formula	space group	case	method	average surface energy of the two slab faces [J/m²]	mean direction-averaged surface stress (tensile positive) [N/m]
Ti8C4O3 (110)	C2/m, #12	terminated by half a layer of Ti, with C2O, 4 Ti and C2O2 beneath and, on the other side, terminated by half a layer of Ti, with C2O2, 4 Ti and C2O beneath	r²SCAN	3.20	0.8
Al2Ti5N3 (10-11)	R-3m, #166	Al-terminated, with Ti, Ti, N, N and Ti beneath and, on the other side, Ti-terminated, with N, Al, Ti and Ti beneath	r²SCAN	2.05	2.0